Computed values

| compound | space group | system | method | remark | result | expt. |
|---|---|---|---|---|---|---|
| Mg$_{6}$Ir$_{2}$Cu | P$\bar{3}$m1 | - | PET-OMAD-S (machine-learned potential) | - | formation energy -0.21 eV per atom | - |
| MnCrB$_{2}$ | Amm2 | constrained to the WCrB$_{2}$ lattice | HISS | - | calculated electronic band gap 0.00 eV | - |
| Sr$_{2}$TaNbF$_{14}$ | Pm | biaxial ε$_{∥}$ = -1.5%, (001) plane | HSE06 hybrid DFT | - | calculated electronic band gap 6.94 eV | - |
| chalcopyrite AgInSe$_{2}$ | I$\bar{4}$2d | (110)-plane biaxial strain: +1.5%, cell clamped out of plane | HSE06 hybrid DFT | - | calculated electronic band gap 0.93 eV | unstrained AgInSe2 (I-42d): band gap = 1.18 eV |
| Ga$_{6}$PAs$_{5}$ | P3m1 | - | PET-MAD-S 1.6+D3(BJ) (machine-learned potential) | - | lowest ω$_{opt}$(Γ) (< 0 if imaginary) 39.21 1/cm; direction-averaged lattice contribution to the thermal conductivity at room temperature 29.85 W m⁻¹ K⁻¹; lattice thermal conductivity perpendicular to the c axis at room temperature 33.49 W m⁻¹ K⁻¹; κ$_{L}$,c(300 K) 22.57 W m⁻¹ K⁻¹; κ$_{l}$,avg (300 K, no isotope scattering) 30.44 W m⁻¹ K⁻¹ | - |
| Ti2S3Te | P3m1 | - | HSE06+D3(BJ) | - | density of states within about 0.2 eV of the Fermi energy 0.225 states/eV per atom; G$_{VRH}$ 35.77 GPa; aggregate Young's modulus Y (VRH) 86.07 GPa; single-crystal elastic constant C11 140.3 GPa; single-crystal elastic constant C12 30.29 GPa; single-crystal elastic constant C13 14.19 GPa | - |
| HfNi$_{2}$Cu | I$\bar{4}$m2 | - | r2SCAN meta-GGA | - | ab-plane electron-phonon resistivity at room temperature 6.290 micro-ohm cm; 300 K lattice-scattering resistivity along c 12.81 micro-ohm cm; electron-phonon coupling constant λ 0.131; electronic mean free path at room temperature 20.76 nm | - |
| Sr5Se4Te | Immm | +2.4% uniaxial strain along [001] | DFT (PBEsol) | - | atomic volume 31.3 Å³/atom | - |
| Na$_{2}$YInO$_{4}$ | P2/m | - | r2SCAN meta-GGA | - | low-frequency dielectric constant 12.0 | - |
| Mg$_{4}$PdTl | I422 | - | DFT-LDA | - | bulk elastic modulus 61 GPa | - |
| Zr$_{2}$TiAu | P4/mmm | - | r2SCAN-L | - | density of states within about 0.2 eV of the Fermi energy 0.918 states/eV per atom; Fermi-surface average of v$_{F}$ 2.474 10⁵ m/s | - |
| TaNi$_{2}$Sn | Fm$\bar{3}$m | - | rMS-RPBEl | - | atomic volume 14.5 Å³/atom | - |
| Ti$_{2}$Co$_{2}$Cu | Immm | - | PET-OMat-S (machine-learned potential) | - | atomic volume 13.4 Å³/atom | - |
| YOs | P63/mmc | - | r2SCAN meta-GGA | - | atomic volume 23.5 Å³/atom | - |
| Fr$_{2}$MoCuI$_{6}$ | Fm$\bar{3}$m | 1.5 GPa | HSE06 hybrid DFT | not the ground state | calculated electronic band gap 1.42 eV | - |
| CaAlGa$_{3}$O$_{7}$ | P1 | - | DFT (PBEsol) | - | formation energy -2.38 eV per atom | - |
| YGaCO | R$\bar{3}$m | - | r2SCAN meta-GGA | - | atomic volume 13.7 Å³/atom | - |
| BeGeAs$_{2}$ | I$\bar{4}$2d | - | PET-OMAD-S (machine-learned potential) | - | atomic volume 19.6 Å³/atom | - |
| Na2ScO6Cl | R-3 | - | MACE-MPA-0 (machine-learned potential) | without LO-TO splitting | top zone-centre optical mode 613 1/cm | - |
| NiPt$_{2}$Au$_{9}$ | C2/m | - | EAM (force field) | - | bulk elastic modulus 175 GPa | - |
| TlGeI3 | No. 148 | in the TlSnI3 lattice | DFT-LDA | - | calculated smallest direct gap 2.241 eV | - |
| Pb$_{3}$Cl$_{3}$IBr$_{2}$ | R3 | - | DFT-LDA | - | maximum zone-centre phonon frequency ω$_{max}$ of the modelled cell 167.0 1/cm; formation energy referenced to the P3m1 phases of PbClI and PbClBr 2.675 meV/atom; reciprocal of the direction-averaged inverse hole effective mass 0.715 mₑ; G$_{VRH}$ 8.33 GPa; aggregate Young's modulus Y (VRH) 22.20 GPa; Poisson's ratio (Hill) 0.333 | - |
| ScYIr$_{4}$ | F$\bar{4}$3m | - | N12-SX | - | density of states within about 0.2 eV of the Fermi energy 0.528 states/eV per atom | - |
| V5Pb | Cmmm | - | PET-OMat-S (machine-learned potential) | - | bulk elastic modulus 150 GPa | - |